Calculated properties

Calculations on Cs2SnAs2O6 in P-3m1 with DFT-r2SCAN yield a field gradient Vzz (Cs) of -4.98 ×10²¹ V/m², a field gradient's asymmetry (Cs) of 0.00, a quadrupole coupling size (Cs) of 0.413 MHz, a highest NQR line (Cs) of 0.089 MHz, a field gradient Vzz (Sn) of 0.93 ×10²¹ V/m² and a field gradient's asymmetry (Sn) of 0.00.
With DFT-r2SCAN, we obtain for Na2CaS3 in P-1 a field gradient Vzz (Ca) of -1.42 ×10²¹ V/m², a field gradient's asymmetry (Ca) of 0.65, a quadrupole coupling size (Ca) of 1.40 MHz and a highest NQR line (Ca) of 0.287 MHz.
With DFT-r2SCAN, we obtain for Ti2FeNiBi2 in I-42d a field gradient Vzz (Ti) of -1.87 ×10²¹ V/m², a field gradient's asymmetry (Ti) of 0.82, a quadrupole coupling size (Ti) of 11.1 MHz, a highest NQR line (Ti) of 2.22 MHz, a field gradient Vzz (Fe) of 0.41 ×10²¹ V/m² and a field gradient's asymmetry (Fe) of 0.00.
Calculations on Cs3BiSc2Te6 in C2/m with r²SCAN+rVV10 yield a field gradient Vzz (Bi) of -8.45 ×10²¹ V/m², a field gradient's asymmetry (Bi) of 0.11, a quadrupole coupling size (Bi) of 86.3 MHz, a highest NQR line (Bi) of 14.4 MHz, a field gradient Vzz (Sc) of 0.30 ×10²¹ V/m² and a field gradient's asymmetry (Sc) of 0.28.
Calculations on Sr2Pd3AgSn4 in P-4m2 with DFT-r2SCAN yield a field gradient Vzz (Sr) of 1.61 ×10²¹ V/m², a field gradient's asymmetry (Sr) of 0.37, a quadrupole coupling size (Sr) of 11.9 MHz, a highest NQR line (Sr) of 1.96 MHz, a field gradient Vzz (Ag) of 2.05 ×10²¹ V/m² and a field gradient's asymmetry (Ag) of 0.00.
With r²SCAN+rVV10, we obtain for Rb3Re2NCl10 in I4/mmm a field gradient Vzz (Re) of -20.8 ×10²¹ V/m², a field gradient's asymmetry (Re) of 0.00, a quadrupole coupling size (Re) of 978 MHz, a highest NQR line (Re) of 293 MHz, a field gradient Vzz (N) of -5.38 ×10²¹ V/m² and a field gradient's asymmetry (N) of 0.00.
With DFT-r2SCAN, we obtain for Ca4YIn5 in P4/mmm a field gradient Vzz (Y) of 3.17 ×10²¹ V/m² and a field gradient's asymmetry (Y) of 0.00.
With r²SCAN+U, we obtain for Mg2MnSbO6 in P2_1/m a field gradient Vzz (Mn) of -2.56 ×10²¹ V/m², a field gradient's asymmetry (Mn) of 0.47, a quadrupole coupling size (Mn) of 20.4 MHz, a highest NQR line (Mn) of 5.89 MHz, a field gradient Vzz (Sb) of 15.6 ×10²¹ V/m² and a field gradient's asymmetry (Sb) of 0.61.
Calculations on Zr4NbAu3 in P4/mmm with DFT-r2SCAN yield a field gradient Vzz (Nb) of 10.3 ×10²¹ V/m², a field gradient's asymmetry (Nb) of 0.00, a quadrupole coupling size (Nb) of 79.3 MHz and a highest NQR line (Nb) of 13.2 MHz.
With DFT-r2SCAN, we obtain for K2CaZn2O4 in C2/m a field gradient Vzz (K) of -0.72 ×10²¹ V/m², a field gradient's asymmetry (K) of 0.16, a quadrupole coupling size (K) of 1.05 MHz, a highest NQR line (K) of 0.529 MHz, a field gradient Vzz (Ca) of 6.60 ×10²¹ V/m² and a field gradient's asymmetry (Ca) of 0.31.
With DFT-r2SCAN, we obtain for TlIn(SeO4)2 in C2/m a field gradient Vzz (Se) of -5.84 ×10²¹ V/m² and a field gradient's asymmetry (Se) of 0.25.
With DFT-r2SCAN, we obtain for NiPdAs6 in C2/m a field gradient Vzz (Ni) of -1.21 ×10²¹ V/m², a field gradient's asymmetry (Ni) of 0.69, a quadrupole coupling size (Ni) of 4.74 MHz and a highest NQR line (Ni) of 2.55 MHz.
With DFT-r2SCAN, we obtain for LiCa2FeN2 in P42/mnm a field gradient Vzz (Li) of -0.65 ×10²¹ V/m², a field gradient's asymmetry (Li) of 0.19, a quadrupole coupling size (Li) of 0.628 MHz, a highest NQR line (Li) of 0.316 MHz, a field gradient Vzz (Ca) of -2.04 ×10²¹ V/m² and a field gradient's asymmetry (Ca) of 0.00.
With DFT-r2SCAN, we obtain for Y2MnB10 in Pbam a field gradient Vzz (Y) of 1.95 ×10²¹ V/m², a field gradient's asymmetry (Y) of 0.64, a field gradient Vzz (Mn) of 4.36 ×10²¹ V/m², a field gradient's asymmetry (Mn) of 0.32, a quadrupole coupling size (Mn) of 34.8 MHz and a highest NQR line (Mn) of 10.2 MHz.
With r²SCAN+U+rVV10, we obtain for MnSb2F8 in C2/m a field gradient Vzz (Mn) of 2.29 ×10²¹ V/m², a field gradient's asymmetry (Mn) of 0.53, a quadrupole coupling size (Mn) of 18.3 MHz, a highest NQR line (Mn) of 5.22 MHz, a field gradient Vzz (Sb) of -30.9 ×10²¹ V/m² and a field gradient's asymmetry (Sb) of 0.19.
With r²SCAN+rVV10, we obtain for C16H16BClFeO3 in P-1 a field gradient Vzz (Cl) of 18.3 ×10²¹ V/m², a field gradient's asymmetry (Cl) of 0.53, a quadrupole coupling size (Cl) of 36.1 MHz and a highest NQR line (Cl) of 18.9 MHz.